{"formula": "BaSrAg2P2", "sg": "P-3m1", "xc": "N12", "remark": "doubtful: the gap is so narrow that the bands may be inverted", "average electron effective mass [m₀]": 0.45}